## BaAg4Sn6 (P-6m2, hexagonal)
r²SCAN results
CIELAB lightness L*: 88
a* coordinate in CIELAB color space: 1
colour coordinate b*: 2
C* value in CIELAB color space: 2